Calculated properties

DFT (r2SCAN) predicts that AlZnLa(100) surface in Imm2 (thickness t = 9.2 Å) has an average nearest-neighbour interatomic distance of 2.831 angstrom, a film thickness t from the outermost nuclear positions of 7.142 angstrom and a smallest interatomic separation of 2.643 angstrom.
DFT (r2SCAN) gives CrWTa4(110) surface in P4/mmm (thickness t = 9.0 Å) an average nearest-neighbour interatomic distance of 2.630 angstrom, a film thickness t from the outermost nuclear positions of 6.702 angstrom and a smallest interatomic separation of 2.545 angstrom.
DFT (r2SCAN) gives MgCN2(10-10) surface in R-3m (thickness t = 7.5 Å) an average nearest-neighbour interatomic distance of 1.411 angstrom, a film thickness t from the outermost nuclear positions of 6.350 angstrom and a smallest interatomic separation of 1.179 angstrom.
DFT (r2SCAN) gives CuAgSr(11-20) surface in P-6m2 (thickness t = 6.7 Å) an average nearest-neighbour interatomic distance of 2.777 angstrom, a film thickness t from the outermost nuclear positions of 4.416 angstrom and a smallest interatomic separation of 2.530 angstrom.